Calculated properties

1. AuF2 [I4/mcm]: HSE06 calculated band-gap energy 1.86 eV
2. La$_{2}$S$_{3}$ [P2$_{1}$/m, #11]: HSE06 calculated band-gap energy 2.01 eV; vs measured: La2S3 (phase not stated): band gap = 2.8 eV
3. YZrIn$_{6}$ [P4/mmm, #123]: r²SCAN calculated band-gap energy 0.00 eV
4. URuSn [P$\bar{6}$2m, #189]: HSE06 calculated band-gap energy 0.00 eV; vs measured: band gap = 0 eV (ZrNiAl type, a metal, no gap)
5. SrPd$_{5}$Si$_{3}$ [Cmcm, #63]: HSE06 calculated band-gap energy 0.00 eV
6. Cs$_{2}$HPO$_{3}$ [Pnma, #62]: HSE06 calculated band-gap energy 6.53 eV
7. LiGaH4 [Cmcm]: HSE06 calculated band-gap energy 5.68 eV
8. Co$_{3}$ZnN [Pm$\bar{3}$m, #221]: r²SCAN calculated band-gap energy 0.00 eV